Relaxed structures from a DFT study of C on P's site at the Ga core of the Lomer edge dislocation in GaP (F-43m)

They can include metastable forms and reference structures, such as a clean host or a free molecule. Learned potentials proposed many of the starting structures, and made any amorphous part.

The defect in the dipole's cell (CGa280P279, charge -1), relaxed in r2SCAN:
560
Lattice="19.1433 -19.3605 -1.9294 19.1434 19.3605 1.9258 0 0 15.4207" pbc="T T T"
Ga 19.165 -17.301 -0.002
P 17.361 -15.868 -0.002
P 21.174 -15.92 -0.003
Ga 19.649 -11.769 -0.002
Ga 23.483 -11.805 -0.002
Ga 15.904 -11.666 -0.002
Ga 12.144 -11.502 -0.001
P 25.482 -10.457 -0.001
P 21.584 -10.384 -0.002
P 14.074 -10.255 -0.002
P 17.815 -10.333 -0.002
P 10.207 -10.249 -0.001
Ga 8.299 -6.403 -0.001
Ga 12.124 -6.4 -0.001
Ga 15.863 -6.297 -0.002
Ga 19.58 -6.211 -0.002
Ga 23.442 -6.208 -0.002
Ga 27.376 -6.136 -0.003
Ga 31.323 -6.138 -0.003
P 10.21 -5.152 -0.001
P 6.47 -5.005 -0.001
P 13.954 -5.007 -0.001
P 17.648 -4.828 -0.002
P 21.463 -4.825 -0.002
P 25.353 -4.775 -0.003
P 33.347 -4.778 -0.003
P 29.35 -4.664 -0.003
Ga 9.121 -1.087 -0.001
Ga 11.599 -0.992 -0.001
Ga 5.35 -0.77 0
Ga 1.476 -0.71 0
Ga 18.899 -0.713 -0.002
Ga 22.815 -0.671 -0.003
Ga 35.873 -0.672 -0.004
Ga 14.837 -0.641 -0.002
Ga 26.777 -0.578 -0.003
Ga 31.921 -0.579 -0.003
Ga 12.823 1.535 1.662
P 18.786 -18.649 1.926
Ga 21.39 -14.553 1.924
Ga 17.579 -14.506 1.925
P 23.396 -13.201 1.926
P 19.537 -13.138 1.925
P 15.833 -12.992 1.926
Ga 10.208 -8.955 1.926
Ga 14.065 -8.96 1.926
Ga 17.817 -8.991 1.925
Ga 21.59 -8.994 1.925
Ga 25.477 -9.03 1.926
P 8.275 -7.695 1.927
P 12.141 -7.695 1.925
P 15.944 -7.618 1.925
P 19.683 -7.584 1.924
P 23.525 -7.612 1.926
P 27.416 -7.573 1.924
Ga 10.22 -3.843 1.903
Ga 6.61 -3.677 1.914
Ga 13.84 -3.69 1.929
Ga 17.431 -3.451 1.911
Ga 21.273 -3.448 1.924
Ga 25.218 -3.376 1.924
Ga 33.481 -3.379 1.925
Ga 29.35 -3.232 1.925
P 8.481 -2.376 1.895
P 11.975 -2.394 1.895
P 4.926 -2.116 1.924
P 15.471 -2.081 1.878
P 19.275 -2.061 1.923
P 23.139 -2.034 1.924
P 35.558 -2.036 1.924
P 27.15 -1.931 1.925
P 31.55 -1.932 1.925
Ga 7.875 1.87 1.913
Ga 3.881 2.017 1.926
Ga 16.56 2.006 1.911
Ga 20.398 2.055 1.924
Ga 24.178 2.117 1.925
Ga 34.525 2.118 1.924
Ga 27.702 2.574 1.925
Ga 31 2.573 1.924
P 10.171 2.931 1.897
P 5.969 3.33 1.925
P 14.452 3.279 1.895
P 18.395 3.437 1.924
P 22.2 3.491 1.925
P 25.76 3.771 1.924
P 32.942 3.771 1.924
P 29.351 4.12 1.924
Ga 8.254 7.405 1.926
Ga 12.142 7.381 1.915
Ga 16.064 7.542 1.926
Ga 19.906 7.589 1.926
Ga 23.653 7.695 1.925
Ga 27.413 7.858 1.925
P 10.204 8.864 1.925
P 14.061 8.886 1.924
P 17.964 8.965 1.927
P 21.741 9.028 1.925
P 25.483 9.106 1.925
Ga 16.11 13.144 1.926
Ga 19.971 13.141 1.926
Ga 23.698 13.066 1.925
P 18.09 14.531 1.926
P 21.904 14.526 1.926
Ga 8.306 -6.392 3.847
Ga 12.118 -6.397 3.849
Ga 19.579 -6.209 3.848
P 10.214 -5.131 3.837
P 6.473 -4.999 3.842
P 13.955 -5.013 3.85
P 17.647 -4.823 3.841
Ga 9.013 -1.167 3.846
Ga 11.439 -1.193 3.843
Ga 15.101 -0.816 3.846
P 7.427 0.528 3.839
P 13.03 0.491 3.804
P 16.903 0.658 3.849
Ga 10.184 4.396 3.806
Ga 6.141 4.711 3.849
Ga 14.244 4.664 3.832
P 12.153 5.933 3.841
P 16.137 6.129 3.842
Ga 19.168 -17.301 3.853
P 17.363 -15.868 3.853
P 21.18 -15.92 3.853
Ga 19.651 -11.77 3.853
Ga 23.486 -11.807 3.852
Ga 15.905 -11.666 3.854
Ga 12.144 -11.502 3.854
P 25.489 -10.463 3.852
P 21.588 -10.386 3.852
P 14.074 -10.256 3.853
P 17.816 -10.333 3.853
P 10.206 -10.249 3.853
Ga 15.868 -6.3 3.852
Ga 23.443 -6.209 3.852
Ga 27.377 -6.137 3.852
Ga 31.323 -6.14 3.852
P 21.464 -4.825 3.851
P 25.354 -4.775 3.852
P 33.347 -4.779 3.852
P 29.351 -4.665 3.852
Ga 5.337 -0.778 3.852
Ga 1.473 -0.712 3.855
Ga 18.945 -0.713 3.852
Ga 22.831 -0.671 3.853
Ga 35.872 -0.672 3.852
Ga 26.782 -0.578 3.852
Ga 31.921 -0.579 3.852
P 3.518 0.667 3.854
P 20.776 0.71 3.853
P 24.659 0.783 3.853
P 34.045 0.784 3.852
P 28.231 1.292 3.852
P 30.472 1.292 3.852
Ga 18.162 4.8 3.851
Ga 21.976 4.852 3.852
Ga 25.659 5.094 3.852
Ga 33.04 5.095 3.852
Ga 29.35 5.368 3.852
P 8.239 5.958 3.85
P 20.015 6.219 3.853
P 23.722 6.367 3.852
P 27.418 6.574 3.852
P 31.282 6.574 3.852
Ga 10.206 10.308 3.851
Ga 14.072 10.318 3.851
Ga 17.962 10.356 3.854
Ga 21.741 10.37 3.853
Ga 25.494 10.401 3.853
P 16.026 11.738 3.853
P 23.617 11.745 3.851
P 12.139 11.784 3.853
P 19.869 11.769 3.853
Ga 18.278 15.907 3.854
Ga 22.105 15.886 3.853
P 20.277 17.297 3.853
Ga 12.564 1.817 5.744
P 18.786 -18.649 5.781
Ga 21.393 -14.553 5.78
Ga 17.581 -14.505 5.781
P 23.402 -13.203 5.78
P 19.54 -13.138 5.781
P 15.834 -12.991 5.782
Ga 10.207 -8.953 5.78
Ga 14.064 -8.958 5.779
Ga 17.819 -8.992 5.78
Ga 21.591 -8.994 5.778
Ga 25.48 -9.033 5.779
P 8.277 -7.688 5.776
P 12.139 -7.692 5.777
P 15.945 -7.619 5.779
P 19.684 -7.584 5.776
P 23.528 -7.614 5.779
P 27.418 -7.575 5.78
Ga 10.21 -3.869 5.777
Ga 6.586 -3.702 5.779
Ga 13.841 -3.712 5.782
Ga 17.466 -3.484 5.781
Ga 21.283 -3.452 5.78
Ga 25.223 -3.377 5.78
Ga 33.48 -3.379 5.78
Ga 29.351 -3.232 5.78
P 8.457 -2.412 5.774
P 11.969 -2.422 5.782
P 4.92 -2.121 5.779
P 15.506 -2.132 5.785
P 19.287 -2.066 5.78
P 23.146 -2.035 5.78
P 35.557 -2.036 5.779
P 27.153 -1.932 5.78
P 31.551 -1.932 5.78
Ga 7.858 1.824 5.775
Ga 3.885 2.013 5.781
Ga 16.537 2 5.775
Ga 20.392 2.056 5.78
Ga 24.176 2.118 5.78
Ga 34.527 2.119 5.779
Ga 27.701 2.574 5.78
Ga 31.001 2.574 5.78
P 10.205 2.968 5.769
P 5.985 3.328 5.78
P 14.432 3.314 5.777
P 18.378 3.436 5.78
P 22.196 3.492 5.781
P 25.759 3.772 5.78
P 32.943 3.772 5.78
P 29.351 4.121 5.78
Ga 8.263 7.397 5.777
Ga 12.142 7.382 5.771
Ga 16.059 7.531 5.773
Ga 19.905 7.587 5.78
Ga 23.652 7.694 5.78
Ga 27.413 7.859 5.78
P 10.206 8.863 5.779
P 14.061 8.883 5.777
P 17.959 8.958 5.778
P 21.74 9.027 5.78
P 25.482 9.105 5.78
Ga 16.11 13.142 5.781
Ga 19.97 13.139 5.781
Ga 23.701 13.068 5.774
P 18.09 14.529 5.781
P 21.904 14.524 5.779
Ga 19.168 -17.302 7.709
P 17.363 -15.868 7.708
P 21.18 -15.92 7.708
Ga 19.651 -11.769 7.708
Ga 23.485 -11.805 7.707
Ga 15.903 -11.663 7.709
Ga 12.144 -11.499 7.709
P 25.488 -10.463 7.707
P 21.586 -10.384 7.707
P 14.073 -10.252 7.709
P 17.816 -10.332 7.708
P 10.206 -10.245 7.709
Ga 8.298 -6.403 7.709
Ga 12.117 -6.405 7.709
Ga 15.871 -6.306 7.709
Ga 19.591 -6.221 7.708
Ga 23.447 -6.21 7.707
Ga 27.379 -6.137 7.707
Ga 31.324 -6.14 7.707
P 10.208 -5.147 7.709
P 6.464 -5.011 7.709
P 13.956 -5.022 7.709
P 17.661 -4.842 7.708
P 21.469 -4.828 7.707
P 25.356 -4.776 7.707
P 33.346 -4.779 7.707
P 29.352 -4.665 7.707
Ga 8.999 -1.182 7.709
Ga 11.422 -1.186 7.709
Ga 5.327 -0.787 7.71
Ga 15.089 -0.792 7.708
Ga 1.471 -0.714 7.71
Ga 18.947 -0.718 7.708
Ga 22.831 -0.672 7.708
Ga 35.872 -0.672 7.707
Ga 26.782 -0.579 7.708
Ga 31.921 -0.579 7.707
P 7.423 0.518 7.71
P 12.991 0.517 7.709
P 3.517 0.667 7.71
P 16.9 0.661 7.708
P 20.773 0.711 7.708
P 24.659 0.784 7.708
P 34.045 0.784 7.707
P 28.231 1.292 7.707
P 30.472 1.292 7.707
Ga 10.207 4.421 7.709
Ga 6.147 4.707 7.71
Ga 14.262 4.694 7.709
Ga 18.164 4.801 7.709
Ga 21.978 4.854 7.709
Ga 25.66 5.095 7.708
Ga 33.041 5.096 7.707
Ga 29.35 5.369 7.708
P 12.165 5.949 7.709
P 8.247 5.956 7.709
P 16.15 6.144 7.709
P 20.017 6.22 7.709
P 23.724 6.369 7.709
P 27.418 6.575 7.708
P 31.282 6.575 7.708
Ga 10.207 10.306 7.709
Ga 14.072 10.313 7.709
Ga 17.958 10.348 7.708
Ga 21.742 10.371 7.706
Ga 25.496 10.405 7.705
P 16.025 11.735 7.709
P 23.617 11.748 7.703
P 12.14 11.782 7.709
P 19.866 11.765 7.708
Ga 18.275 15.906 7.708
Ga 22.099 15.883 7.707
P 20.273 17.296 7.708
P 18.786 -18.649 9.636
Ga 21.39 -14.553 9.636
Ga 17.579 -14.506 9.636
P 23.396 -13.2 9.634
P 19.537 -13.137 9.635
P 15.832 -12.991 9.636
Ga 10.207 -8.953 9.638
Ga 14.064 -8.958 9.638
Ga 17.819 -8.992 9.637
Ga 21.59 -8.994 9.637
Ga 25.478 -9.03 9.634
P 8.277 -7.688 9.642
P 12.139 -7.692 9.64
P 15.945 -7.619 9.638
P 19.684 -7.584 9.64
P 23.526 -7.613 9.635
P 27.417 -7.573 9.635
Ga 10.21 -3.869 9.641
Ga 6.586 -3.702 9.64
Ga 13.841 -3.712 9.636
Ga 17.466 -3.484 9.635
Ga 21.283 -3.452 9.635
Ga 25.223 -3.377 9.635
Ga 33.48 -3.379 9.635
Ga 29.351 -3.232 9.635
P 8.457 -2.412 9.644
P 11.969 -2.423 9.636
P 4.92 -2.121 9.64
P 15.506 -2.132 9.632
P 19.288 -2.066 9.636
P 23.146 -2.035 9.635
P 35.557 -2.036 9.634
P 27.153 -1.932 9.635
P 31.551 -1.932 9.635
Ga 7.858 1.825 9.645
Ga 3.885 2.013 9.639
Ga 16.537 2 9.642
Ga 20.392 2.056 9.637
Ga 24.176 2.118 9.636
Ga 34.527 2.119 9.634
Ga 27.701 2.574 9.635
Ga 31.001 2.574 9.635
P 10.205 2.968 9.649
P 5.985 3.328 9.639
P 14.432 3.314 9.641
P 18.378 3.436 9.637
P 22.196 3.492 9.636
P 25.759 3.771 9.635
P 32.943 3.772 9.635
P 29.351 4.12 9.635
Ga 8.263 7.397 9.641
Ga 12.142 7.382 9.648
Ga 16.059 7.531 9.645
Ga 19.906 7.589 9.636
Ga 23.654 7.698 9.636
Ga 27.413 7.861 9.635
P 10.206 8.863 9.639
P 14.061 8.883 9.64
P 17.96 8.959 9.64
P 21.742 9.03 9.635
P 25.484 9.111 9.635
Ga 16.109 13.142 9.636
Ga 19.968 13.138 9.635
Ga 23.694 13.061 9.635
P 18.088 14.529 9.636
P 21.901 14.523 9.635
Ga 12.564 1.817 9.674
Ga 19.165 -17.301 11.564
P 17.36 -15.868 11.563
P 21.174 -15.92 11.563
Ga 19.649 -11.769 11.564
Ga 23.483 -11.805 11.563
Ga 15.904 -11.666 11.564
Ga 12.144 -11.501 11.564
P 25.483 -10.457 11.561
P 21.585 -10.385 11.563
P 14.074 -10.255 11.564
P 17.815 -10.333 11.564
P 10.207 -10.248 11.565
Ga 8.306 -6.392 11.571
Ga 12.118 -6.397 11.569
Ga 15.868 -6.3 11.566
Ga 19.579 -6.21 11.568
Ga 23.443 -6.209 11.563
Ga 27.376 -6.136 11.563
Ga 31.323 -6.139 11.563
P 10.215 -5.131 11.581
P 6.473 -4.999 11.577
P 13.956 -5.013 11.568
P 17.647 -4.823 11.575
P 21.464 -4.825 11.564
P 25.353 -4.775 11.563
P 33.347 -4.778 11.562
P 29.35 -4.664 11.563
Ga 9.013 -1.167 11.572
Ga 11.439 -1.194 11.575
Ga 5.337 -0.778 11.568
Ga 15.101 -0.816 11.571
Ga 1.473 -0.712 11.565
Ga 18.945 -0.713 11.564
Ga 22.831 -0.672 11.563
Ga 35.872 -0.672 11.562
Ga 26.782 -0.579 11.563
Ga 31.921 -0.579 11.562
P 7.427 0.527 11.58
P 13.03 0.491 11.614
P 3.518 0.667 11.566
P 16.903 0.658 11.568
P 20.776 0.71 11.563
P 24.659 0.783 11.563
P 34.045 0.783 11.561
P 28.231 1.292 11.562
P 30.472 1.292 11.562
Ga 10.184 4.396 11.612
Ga 6.141 4.711 11.57
Ga 14.244 4.664 11.586
Ga 18.162 4.801 11.566
Ga 21.977 4.853 11.564
Ga 25.66 5.095 11.563
Ga 33.04 5.095 11.562
Ga 29.35 5.369 11.562
P 12.153 5.933 11.578
P 8.239 5.958 11.568
P 16.137 6.129 11.575
P 20.016 6.22 11.563
P 23.723 6.369 11.562
P 27.418 6.575 11.562
P 31.282 6.576 11.562
Ga 10.206 10.308 11.567
Ga 14.072 10.318 11.567
Ga 17.962 10.356 11.564
Ga 21.743 10.372 11.565
Ga 25.497 10.405 11.565
P 16.026 11.738 11.565
P 23.618 11.748 11.567
P 12.14 11.784 11.565
P 19.869 11.769 11.564
Ga 18.275 15.906 11.563
Ga 22.099 15.882 11.564
P 20.274 17.296 11.564
P 18.787 -18.649 13.491
Ga 21.386 -14.552 13.491
Ga 17.577 -14.506 13.491
P 23.39 -13.198 13.491
P 19.534 -13.137 13.491
P 15.831 -12.992 13.491
Ga 10.208 -8.955 13.493
Ga 14.065 -8.96 13.491
Ga 17.817 -8.991 13.492
Ga 21.589 -8.994 13.491
Ga 25.476 -9.029 13.49
P 8.275 -7.695 13.492
P 12.141 -7.695 13.493
P 15.943 -7.618 13.493
P 19.683 -7.584 13.492
P 23.525 -7.612 13.491
P 27.415 -7.572 13.49
Ga 10.221 -3.843 13.515
Ga 6.61 -3.677 13.504
Ga 13.84 -3.69 13.489
Ga 17.431 -3.451 13.505
Ga 21.273 -3.448 13.492
Ga 25.218 -3.376 13.491
Ga 33.481 -3.379 13.49
Ga 29.35 -3.231 13.49
P 8.482 -2.376 13.523
P 11.975 -2.395 13.524
P 4.927 -2.116 13.496
P 15.472 -2.081 13.539
P 19.275 -2.061 13.493
P 23.139 -2.034 13.491
P 35.558 -2.036 13.489
P 27.15 -1.932 13.491
P 31.55 -1.932 13.49
Ga 7.875 1.87 13.506
Ga 3.881 2.018 13.494
Ga 16.56 2.006 13.506
Ga 20.398 2.055 13.492
Ga 24.178 2.118 13.491
Ga 34.525 2.119 13.489
Ga 27.702 2.574 13.49
Ga 31 2.573 13.49
P 10.17 2.931 13.522
P 5.969 3.33 13.494
P 14.452 3.279 13.523
P 18.396 3.438 13.492
P 22.2 3.491 13.491
P 25.76 3.771 13.49
P 32.942 3.771 13.49
P 29.351 4.121 13.49
Ga 8.254 7.405 13.493
Ga 12.142 7.381 13.503
Ga 16.065 7.542 13.492
Ga 19.906 7.589 13.491
Ga 23.653 7.695 13.49
Ga 27.413 7.859 13.49
P 10.204 8.864 13.494
P 14.061 8.886 13.494
P 17.965 8.965 13.491
P 21.741 9.028 13.491
P 25.483 9.106 13.49
Ga 16.11 13.144 13.492
Ga 19.971 13.14 13.492
Ga 23.702 13.069 13.496
P 18.09 14.53 13.492
P 21.905 14.525 13.493
Ga 12.823 1.535 13.756
C 13.036 0.431 15.419
P 7.435 0.53 15.42
P 16.83 0.638 15.418
P 3.522 0.667 15.42
P 20.747 0.704 15.418
P 24.649 0.781 15.418
P 34.045 0.783 15.417
P 28.228 1.292 15.417
P 30.47 1.291 15.418
Ga 10.142 4.4 15.42
Ga 6.133 4.715 15.42
Ga 14.274 4.692 15.419
Ga 18.169 4.804 15.419
Ga 21.979 4.853 15.418
Ga 25.661 5.094 15.418
Ga 33.039 5.095 15.417
Ga 29.35 5.368 15.418
P 12.151 5.926 15.42
P 8.223 5.975 15.42
P 16.155 6.15 15.419
P 20.021 6.222 15.419
P 23.725 6.369 15.418
P 27.418 6.574 15.418
P 31.282 6.575 15.417
Ga 10.204 10.309 15.42
Ga 14.073 10.319 15.419
Ga 17.961 10.356 15.419
Ga 21.741 10.37 15.419
Ga 25.494 10.401 15.418
P 16.027 11.739 15.419
P 23.617 11.745 15.42
P 12.139 11.785 15.42
P 19.869 11.769 15.419
Ga 18.278 15.907 15.419
Ga 22.106 15.886 15.419
P 20.277 17.297 15.419
